PBEsol run on orthorhombic ordered Si0.5Sn0.5 [Pmma, no. 51], (001) plane strained biaxially by -2.4%, remaining dimensions unchanged finished: mean distance to the closest neighbouring atom = 2.465 angstrom, shortest bond length from Si to its first coordination sphere = 2.382 angstrom, longest center-to-vertex distance in the Si coordination polyhedron = 2.548 angstrom